DFT results

Q: What does HSE06 on r2SCAN geometries give for an O atom (bonded to 1 In and 2 Ga at 1.83 to 2.15 Å) in indium gallium oxide (amorphous, 1 In per 5 Ga) (sample 6, generated by quenching, no defect introduced) (remark: such values missed their lab check; a learned potential made the glass)?
A: The electric quadrupole coupling constant C_Q of the O-17 nucleus is 5.53 MHz.

Q: What does rev-vdW-DF2//r2SCAN+rVV10 give for the reaction Zn* + 2 F* + HCl(g) → Zn vacancy + ZnFCl(g) + HF(g) at a top Zn atom (originally bonded to 5 F) on (101) ZnF2 (A = 1.32 nm² per surface cell) (remark: r2SCAN+rVV10 missed its lab check on which materials etch)?
A: The overall reaction energy per atom removed is 2.38 eV.

Q: What does PBEsol on r2SCAN+rVV10 geometries give for a polar Pca2_1 Hf0.5Zr0.5O2(001) slab between the Ti faces of two TiN(111) electrodes shorted together (8 cation planes thick, ordered alloy, rock-salt TiN strained to fit the film, single domain, polarization counted from cubic fluorite, with Al in place of all the outermost cations and 1/2 O removed for each outermost cation at its top interface, polarized away from the top interface) (remark: not checked against measurements; the film became distorted at an interface)?
A: The normal component of the electric field within the film (negative if directed against the polarisation) is -6.2 MV/cm.

Task: estimate the r2SCAN ΔSCF on r2SCAN+rVV10 geometries result for a surface O atom (bonded to 3 Zr, and to Zr of the adsorbate; 1.0 Å below the adsorbate-free surface's top heavy atom) beside the adsorbed product of the step O-Zr(NMe2)3* → O-Zr(NMe2)(NMeCH2)* + HNMe2 (earlier: Zr(NMe2)4 binds at O-H and loses NMe2 as HNMe2) on hydroxylated monoclinic ZrO2(-111), with 4.5 bridging OH per nm² (coverage 0.75 per nm²) (remark: its lab check passed, but had no case like this; the product may have lower forms).
Answer: O 1s core-level binding energy (CLBE, from the surface's pre-adsorption vacuum level, aligned to one measured peak) 534.89 eV, O 1s relative binding energy (substrate line set to zero) 0.23 eV, O 1s XPS shift due to initial-state effects, measured from the substrate's own peak 0.25 eV and O 1s core-level shift from the substrate line (final-state part only) -0.02 eV

Q: What does PBEsol give for wurtzite-structure Al0.75Sc0.25N containing 8.33 at.% magnesium and 8.33 at.% zirconium relative to total cations (fully relaxed, one Al28Sc12Zr4Mg4N48 SQS, uniform switching through the layered hexagonal (P6_3/mmc) structure) (remark: the same calculation in r2SCAN+rVV10 missed its lab check; real films switch at far lower fields)?
A: The intrinsic coercive field for forward switching, from the steepest slope of the energy path is 5.9 MV/cm and the intrinsic coercive field for backward switching, from the steepest slope of the energy path is 4.9 MV/cm.

Q: What does LAK on r2SCAN geometries give for an O atom (bonded to 2 In and 2 Ga; 3.62 Å from the defect) at an O vacancy holding one H (charge +1; as H on metal; the missing O was bonded to 4 In; nearest metals In at 1.9 Å, In at 2.3 Å, In at 2.6 Å, In at 2.8 Å and In at 3.3 Å) in amorphous In-Ga oxide (In:Ga = 3:1) (remark: such values missed their lab check; a learned potential made the glass)?
A: The electric quadrupole coupling constant C_Q of the O-17 nucleus is -2.18 MHz.

Task: estimate the RPBE//rev-vdW-DF2 result for CH3N(CH3)CH2C(CH3)O adsorbate on NiAl(100), Al-terminated (remark: the same calculation in rev-vdW-DF2 missed its lab check on binding energies).
Answer: Gibbs free energy change on adsorption (harmonic) at 200 °C and 10 Pa -0.20 eV, Gibbs free energy change on adsorption (harmonic) at 300 °C and 10 Pa 0.13 eV and Gibbs free energy change on adsorption (harmonic) at 400 °C and 10 Pa 0.46 eV

Q: What does r²SCAN give for an O atom (bonded to 1 In, 1 Ga and 2 Zn; to 1 Ga and 2 Zn without the defect; 2.70 Å from the defect) at an O vacancy holding one H (charge +1; as H on metal; the missing O was bonded to 2 In, 1 Ga and 1 Zn; nearest metals In at 2.0 Å, In at 2.1 Å, Ga at 2.7 Å, Zn at 2.9 Å and Zn at 3.0 Å) in amorphous 3:2:1 indium-gallium-zinc oxide (remark: such values missed their lab check; a learned potential made the glass)?
A: The electric quadrupole coupling constant C_Q of the O-17 nucleus is -3.04 MHz and the ηQ is 0.19.

Task: estimate the PBEsol (partly with r2SCAN force constants) + T-matrix result for a Ni(C) center in 4H-SiC [P63mc] (4H phase, carbon k position, uncharged) (remark: not checked against measurements; from a small supercell, whose images affect the defect strongly).
Answer: lowest frequency of resonant phonon scattering, identified from phase shifts, sharp or broad 3.6 THz

Q: What does PBEsol give for wurtzite-type ZnO containing Al at 4.17% of cation sites and charge-balancing cation vacancies at 2.08% of cation sites (fully relaxed Zn45Al2O48 supercell, one special quasi-random structure) (remark: not checked against measurements; the gap is narrow, which makes responses unsure)?
A: The longitudinal wave velocity along the c axis at constant electric displacement is 6.29 km/s.

Task: estimate the HSE06-D3(BJ)//r2SCAN+rVV10 result for the etch step (*Ge)Si(OH)3 + H(g) → *Ge• + SiH(OH)3(g) (H• breaking the last Si-Ge back bond, from the Si side) on Ge(111) with a full layer of H, one on each top Ge atom (A = 1.25 nm² per surface cell) (remark: this method missed its lab check on barriers; no saddle was found; semilocal DFT tends to lower or remove radicals' barriers).
Answer: max_(i<j) (Ej − Ei) along the reaction path, including desorption 0.34 eV

Q: What does RPBE//rev-vdW-DF2 give for CNH2* → NH2* + C* on aluminum/copper-terminated θ-CuAl2(101) (remark: not checked against measurements; the surface itself rearranges)?
A: The ΔE_rxn (species adsorbed separately) is -0.95 eV.

Task: estimate the r2SCAN+rVV10 result for one triplet O2 molecule in amorphous-phase Y2Si2O7 (at one cell's bottleneck, in a ring of 2 Y, 3 Si and 5 O atoms, centred 1.61 Å from the nearest atom of the undisturbed glass, closest contact O to O 2.32 Å, at the transition state) (remark: a learned potential made the glass; bonds of the glass change; the search can miss sites where the gas takes an electron or reacts; a lower path may be missing).
Answer: guest harm. vib. freq. (highest, glass fixed) 1500 1/cm, 2nd highest harmonic vibrational wavenumber of the guest in the rigid glass 370 1/cm, 3rd highest harmonic frequency of the guest (host atoms fixed) 310 1/cm, 4th highest harmonic frequency of the guest (host atoms fixed) 260 1/cm and 5th highest harmonic frequency of the guest (host atoms fixed) 200 1/cm

Task: estimate the PBEsol ΔSCF on HSE06 geometries result for an O atom (bonded to 3 Hf at 2.00 to 2.21 Å; 3.5 Å from the defect's centre; 4.4 Å into the amorphous Hf0.5Zr0.5O2 from the interface) at interstitial H (charge -1; 3.0 Å into the amorphous Hf0.5Zr0.5O2 from the interface) in a stack of amorphous SiO2 with an amorphous Hf0.5Zr0.5O2 overlayer (remark: atoms' shifts narrowly missed their lab check; one small model of the interface).
Answer: O 1s CLS vs. the same atom with the defect absent -0.10 eV, O 1s core-level shift in the initial-state approximation, with respect to the same atom in the absence of the defect -0.11 eV and final-state (screening) contribution to the O 1s binding energy shift relative to the same atom in the defect-free structure 0.01 eV

Q: What does PBEsol on HSE06 geometries give for the (C(O)–Ti(Hf)) defect complex in HfZrO4 [Pc] (polar orthorhombic phase, Hf and Zr in alternate (001) planes, charge +1, spin 1/2, on the O site with 2 Hf and 1 Zr at a mean 2.11 Å, about C1 symmetry, nucleus: Zr with 6 O at 2.03 to 2.28 Å and 1 C at 2.59 Å, 2.59 Å from the atom with the most spin) (remark: not checked against measurements; this charge is never the stable one)?
A: The ⁹¹Zr quadrupole coupling constant CQ is -50.5 MHz.

Q: What does HSE06 give for Sb on N's site in wurtzite AlN [P63mc] (net spin 1 μB at charge +1 and 0 μB at charge 0)?
A: The transition level ε(+1/0) measured from the VBM is 1.97 eV and the transition level ε(+1/0) measured down from the CBM is 3.62 eV.

Task: estimate the PBEsol (partly with r2SCAN force constants) + T-matrix and Boltzmann transport result for a Mn(In) center in InAs (-1 charge state with 5 unpaired e⁻, excluding scattering by free carriers) (remark: the same calculation in r2SCAN missed its lab check on dopants that give free carriers; the defect's scattering is probably a little low; leaves out scattering by the defect's spin or reorientation; the change in the bonds probably reaches beyond the atoms calculated; the host's gap nearly or wholly closes in this functional).
Answer: kL (300 K, defect conc. 1e17 cm⁻³) 20.8 W m-1 K-1, lattice thermal conductivity κL (300 K, 1e18 defects/cm³) 20.7 W m-1 K-1, κL at 300 K with 1 × 10¹⁹ defects/cm³ 19.8 W m-1 K-1, lattice thermal conductivity κL (300 K, 1e20 defects/cm³) 15.1 W m-1 K-1 and κph (T = 300 K, n_def = 1 × 10²¹ cm⁻³) 7.59 W m-1 K-1

Q: What does r2SCAN+rVV10 give for one triplet O2 molecule in amorphous-phase TiSi2O6 (most stable site in a single supercell, center 2.97 Å from the nearest unperturbed host atom, shortest guest–host distance d(O–O) = 2.94 Å, static) (remark: a learned potential made the glass; the search can miss sites where the gas takes an electron or reacts)?
A: The net charge of the molecule from Bader analysis is -0.01 e, the spin moment on the molecule normalized to the free-molecule value is 0.99, the bond distance within the molecule is 1.225 angstrom, the greatest distance moved by any atom of the glass is 0.04 angstrom and the host strain energy is 0.00 eV.

Q: What does optB88-vdW on rev-vdW-DF2 geometries give for an ordered monolayer of the alcohol C4H10O (R-OH → RO* + H*, R = butyl, H* on a surface anion) on bare tetragonal SrTiO3(001), SrO-ended (remark: not checked against measurements; a small difference, which magnifies errors)?
A: The reaction energy per additional molecule as coverage goes from 3.30 to 4.95 nm⁻² (negative if favourable) is -1.4 eV.

Task: estimate the r²SCAN result for a Zn atom (bonded to 4 O; 4.00 Å from the defect) at an O vacancy (charge 0; the missing O was bonded to 1 Ga and 2 Zn; nearest metals Ga at 1.5 Å, Zn at 1.7 Å, Zn at 2.2 Å, Zn at 3.1 Å and Zn at 3.2 Å) in amorphous 1:1:4 indium-gallium-zinc oxide (remark: not checked against measurements; a learned potential made the glass; with the core hole its sign may differ).
Answer: initial-state ΔBE(Zn 1s) vs. the Zn mean in the defect-free film -0.06 eV and initial-state Zn 1s core-level binding energy shift relative to the same atom in the defect-free structure -0.07 eV

Q: What does transition-state theory on r2SCAN+rVV10 give for the etch step CH3F(g) → CH3 (on 3 Ta) + F (on 3 Ta) (CH3F breaking its C-F bond) on clean Ta-terminated θ-TaN(0001) (A = 0.89 nm² per surface cell) (remark: not checked against measurements; a structure isn't fully relaxed; the surface is metastable, as it has a lower form)?
A: The log10 of the first-order rate constant in s⁻¹ for reaction of the adsorbed reactant at 25 °C is 6.6, the log10 of the first-order rate constant in s⁻¹ for reaction of the adsorbed reactant at 250 °C is 9.6 and the log10 of the first-order rate constant in s⁻¹ for reaction of the adsorbed reactant at 600 °C is 11.2.

Q: What does r2SCAN+rVV10//rev-vdW-DF2 give for Ru(C2H5)Cp(CO)2 adsorbed on Ru(10-15) precovered with 11.8 H per nm² (lateral cell area: 1.69 nm²) (remark: the same calculation in rev-vdW-DF2 missed its lab check on clean surfaces; it binds differently on the clean surface)?
A: The change in adsorption energy relative to the clean surface (positive = weaker binding) is 1.42 eV.

Task: estimate the ωB97M-V/C-PCM//B3LYP-D4 result for aqueous-phase scission of the silicon–oxygen bond in SiH2(GeH3)-OH (a molecular model for SiGe) by H3PO4 (direct reaction in 1 M etchant without forming an adduct, 3 extra explicit solvent waters) (remark: this method missed its lab check).
Answer: effective activation Gibbs energy at 25 °C (maximum rise above the lowest preceding minimum, reactants included) 80.5 kJ/mol and common logarithm of the transition-state theory (TST) rate per bond per second in 1 molar etchant at 25 °C -1.3

Q: What does HSE06 give for an Al(Mg) center in MgZn7Se8 [F-43m] (ordered compound, μi set to the pure elements) (remark: not checked against measurements)?
A: The E_form (EF at midgap) is 0.45 eV, the preferred defect charge q with the electron chemical potential at mid-gap is 1 e and the energy of formation for net charge +1 with the electron chemical potential at the VBM is -0.80 eV.